Computed values

Task: estimate the r2SCANh result for Cu2CdSiSe2Te2 [#42].
Answer: calculated energy band gap 1.13 eV

Task: estimate the DFT-HSE06 result for Ge4Sn [#160].
Answer: calculated energy band gap 0.00 eV

Q: What does r2SCAN+D3(BJ)-ATM give for Sc2In2AlN5 [#160]?
A: The calculated energy band gap is 2.18 eV.

Q: What does DFT-r2SCAN give for Sc3SbBi2 [#164]?
A: The calculated energy band gap is 0.00 eV.

Task: estimate the DFT-HSE06 result for Cd4SSe2Te [#25].
Answer: calculated energy band gap 1.38 eV

Task: estimate the DFT-HSE06 result for ScIr2Ga [#225] (under biaxial strain of +2% in the (110) plane).
Answer: calculated energy band gap 0.00 eV

Task: estimate the LAK result for AgMg2BO4 [#121].
Answer: calculated energy band gap 1.99 eV

Task: estimate the HSEsol result for Mg3Pt2ZnGa3 [#189].
Answer: calculated energy band gap 0.00 eV

Task: estimate the DFT-HSE06 result for Y4AsBiSb2 [#65] (-3.6% equibiaxial strain in (001), other strain components zero).
Answer: calculated energy band gap 0.00 eV

Task: estimate the DFT-HSE06 result for NiAgAl [#63] (keeping the NiCuAl lattice).
Answer: calculated energy band gap 0.00 eV

Task: estimate the CAM-B3LYP result for Li3AlGa2O6 [C2/m].
Answer: calculated energy band gap 9.86 eV

Q: What does Hartree-Fock+SOC give for magnesium orthostannate (Mg2SnO4) [#12]?
A: The calculated energy band gap is 12.97 eV.